TaWMo2C4 in P3m1, +1% biaxial strain in the (0001) plane; DFT-r2SCAN; atomic volume 10.8 A^3/atom
Pb2AgLiTe2F2 in P-4m2, #115; DFT-r2SCAN; calculated E_g 1.18 eV
Au3Ir4Fe2 in C2/m, #12; HISS; net magnetization 1.22 μB per atom
Cu3Co in P4/nmm, #129; SevenNet-0 (machine-learned potential); atomic volume 11.6 A^3/atom
ordered HgSe0.25S0.75 in Cmmm, #65, on the lattice of Pb4SeS3; DFT-PBEsol; mean density of states in a window of roughly ±0.2 eV centred on E_F 0.646 states/eV per atom
Ca3Ag2Ga in P4/mmm, -1% biaxial strain in the (100) plane; DFT (LDA); mean density of states in a window of roughly ±0.2 eV centred on E_F 0.618 states/eV per atom
Mn4P3 in C2/m, #12, at 9 GPa; DFT-r2SCAN; calculated E_g 0.00 eV
CeV2 in P6/mmm, on the lattice of LuV2; AM05; mean density of states in a window of roughly ±0.2 eV centred on E_F 2.397 states/eV per atom; mean Fermi velocity ⟨v_F⟩ 1.944 10⁵ m/s; near-E_F spin polarization 9.22 %; maximum local spin moment 0.243 Bohr magnetons